DFT results

DFT-PBE run on B20 cobalt monogermanide, neutral Ge vacancy (V_Ge), 32-site supercell finished: net spin moment of the cell = 4.003 μB, largest spin moment on one atom = 0.468 μB
DFT-PBEsol run on Sc2GaAlO6 (space group Cm), Cl substituting for O (next to 1 Al, 1 Ga and 2 Sc), 1 in 24 finished: net spin moment of the cell = 0.926 μB, largest spin moment on one atom = 0.153 μB
DFT-PBEsol run on Ge4CoSi11 (space group Cm), close pair (remark: doubtful: the moment doesn't fit the electron count, so bands are partly filled on this k-mesh) finished: net spin moment of the cell = 1.474 μB, largest spin moment on one atom = 0.630 μB
DFT-PBEsol run on Rb3CsH4 (space group Pm-3m, No. 221), neutral Rb vacancy (V_Rb), 32-site supercell (remark: doubtful: the moment doesn't fit the electron count, so bands are partly filled on this k-mesh) finished: net spin moment of the cell = 0.707 μB, largest spin moment on one atom = 0.027 μB
DFT-PBEsol run on GeC7 (space group P-43m, No. 215), Ca replacing Ge (Ca_Ge), substituted fraction x = 1/8 finished: net spin moment of the cell = 2 μB, largest spin moment on one atom = 0.169 μB
HSE06+D3(BJ) run on SiC4 (space group R3m, No. 160), N replacing C (N_C) (site 8 of 8), substituted fraction x = 1/32 (remark: doubtful) finished: net spin moment of the cell = 0.000 μB, largest spin moment on one atom = 0.000 μB
DFT (LDA) run on cubic thallium(I) iodide, neutral interstitial I (I_i), 32-site supercell (remark: doubtful) finished: net spin moment of the cell = 0.407 μB, largest spin moment on one atom = 0.129 μB
mBJ run on boron nitride (BN) (space group P-6m2, No. 187), S replacing N (S_N) (site 2 of 2), substituted fraction x = 1/18 finished: net spin moment of the cell = 1 μB, largest spin moment on one atom = 0.093 μB
DFT-r2SCAN run on aluminum nitride (AlN), O replacing N (O_N), substituted fraction x = 1/18 (remark: doubtful) finished: net spin moment of the cell = 0.481 μB, largest spin moment on one atom = 0.030 μB
r2SCAN+D3(BJ) run on SnSiO4 (space group Cmmm, No. 65), neutral Sn vacancy (V_Sn), 24-site supercell (remark: doubtful: the moment doesn't fit the electron count, so bands are partly filled on this k-mesh) finished: net spin moment of the cell = 1.839 μB, largest spin moment on one atom = 0.230 μB
DFT-PBEsol run on Sn2GeSiO8 (space group Cmm2, No. 35), neutral Sn vacancy (V_Sn) (site 1 of 2), 24-site supercell finished: net spin moment of the cell = 3.937 μB, largest spin moment on one atom = 0.469 μB
DFT-PBEsol run on ZnK4As2 (space group R-3m, No. 166), neutral K vacancy (V_K) (10-fold site), 28-site supercell (remark: doubtful) finished: net spin moment of the cell = 0.999 μB
DFT-PBEsol run on Sn3GeO8 (space group Cmmm, No. 65), neutral Sn vacancy (V_Sn) (site 2 of 2), 24-site supercell finished: net spin moment of the cell = 3.999 μB, largest spin moment on one atom = 0.467 μB
PBE+D3(BJ) run on GeSi3O8 (space group P-4, No. 81), As replacing O (As_O) (next to 2 Si), substituted fraction x = 1/16 finished: net spin moment of the cell = 1.001 μB, largest spin moment on one atom = 0.394 μB
DFT-PBEsol run on NaMgF3 (space group Pnma), neutral F vacancy (3-fold site), 40-atom cell finished: net spin moment of the cell = 1 μB, largest spin moment on one atom = 0.019 μB
DFT-PBEsol run on GaAlPAs (space group Pmm2), neutral Ga-on-As antisite, 32-atom cell (remark: doubtful) finished: net spin moment of the cell = 0.220 μB, largest spin moment on one atom = 0.042 μB
DFT-PBE run on Ge3Sn3N8 (space group Pm, No. 6), Al replacing Ge (Al_Ge) (site 1 of 3), substituted fraction x = 1/6 (remark: doubtful) finished: net spin moment of the cell = 0.356 μB, largest spin moment on one atom = 0.088 μB
DFT-PBEsol run on cesium triiodide (CsI3) (space group Pnma, No. 62), Se replacing I (Se_I) (4-fold site), substituted fraction x = 1/24 finished: net spin moment of the cell = 0.999 μB, largest spin moment on one atom = 0.203 μB
DFT-PBEsol run on Li2TaNbO6 (space group R3), neutral Ta vacancy, 40-atom cell finished: net spin moment of the cell = 5 μB, largest spin moment on one atom = 0.820 μB
DFT-PBEsol run on defect chalcopyrite zinc indium selenide, neutral Zn vacancy (V_Zn), biaxially strained by -1% in the (001) plane, cell of 35 atoms (remark: doubtful) finished: net spin moment of the cell = 0.250 μB, largest spin moment on one atom = 0.032 μB
DFT-PBEsol run on 3R-cuprous aluminate, neutral Cu on the Al site (Cu_Al), biaxially strained by +0.8% in the (0001) plane, cell of 28 atoms finished: net spin moment of the cell = 2 μB, largest spin moment on one atom = 0.748 μB
vdW-DF-cx run on beta-silicon nitride (space group P63/m, No. 176), neutral N vacancy (V_N) (site 1 of 2), 28-site supercell finished: net spin moment of the cell = 1 μB, largest spin moment on one atom = 0.201 μB
DFT-PBE run on Cd3ZnS4 (space group P-43m, No. 215), neutral Zn vacancy (V_Zn), 32-site supercell (remark: doubtful: the moment doesn't fit the electron count, so bands are partly filled on this k-mesh) finished: net spin moment of the cell = 0.879 μB, largest spin moment on one atom = 0.082 μB
DFT-PBE run on lithium orthotitanate (Li4TiO4) (space group Cmcm, No. 63), Sc replacing Ti (Sc_Ti), substituted fraction x = 1/4 finished: net spin moment of the cell = 1 μB, largest spin moment on one atom = 0.164 μB